DFT results

DFT-HSE06 predicts that Cd replacing Al (Cd_Al) (site 3 of 3) in Ag4Al5Ca2 in Fmmm (1 of 15 replaced) has a substitution energy E_sub of 0.1 eV. DFT-r2SCAN predicts that F replacing O (F_O) in Ba2INaO6 in I4/mmm (1 of 18 replaced) has a substitution energy E_sub of -0.5 eV. r2SCAN+rVV10 gives Ni replacing Si (Ni_Si) in SiTe in R-3m (1 of 14 replaced) a substitution energy E_sub of 0.1 eV. DFT-PBEsol predicts that In replacing Pd (In_Pd) in AuPdTi6 in Pm-3 (1 of 4 replaced) has a substitution energy E_sub of 0.6 eV. DFT-HSE06 gives Hg substituting for Al in TiNb2Ru4Al in R-3m (1 in 4) a substitution energy E_sub of 2.6 eV. DFT-HSE06 predicts that Cl substituting for S (next to 3 Sn) in WSn3S4Se4 in R3m (1 in 8) has a substitution energy E_sub of -1.4 eV. DFT-r2SCAN gives Sn replacing Al (Sn_Al) in AlCTa2 MAX phase in P63/mmc (1 of 8 replaced) a substitution energy E_sub of 0.9 eV. DFT-r2SCAN predicts that Pb replacing Sb (Pb_Sb) in LaMg8Sb6 in R-3 (1 of 12 replaced) (remark: doubtful) has a substitution energy E_sub of 0.7 eV. DFT-PBEsol predicts that Si replacing B (Si_B) in AlBIn2Sb4 in Pmm2 (1 of 4 replaced) has a substitution energy E_sub of -1.1 eV. LAK gives As replacing Mg (As_Mg) in Al2MgO4 in I41/amd (1 of 4 replaced) (remark: doubtful: it includes the strain energy of another functional's geometry) a substitution energy E_sub of 8.0 eV. vdW-DF-cx gives Ta replacing W (Ta_W) in hP12-B2W (1 of 16 replaced) (remark: doubtful: it includes the strain energy of another functional's geometry) a substitution energy E_sub of -1.2 eV. PET-OMat-S (machine-learned potential) predicts that Pb replacing In (Pb_In) in CuInTe2 in I-42d (1 of 8 replaced) has a substitution energy E_sub of 0.7 eV.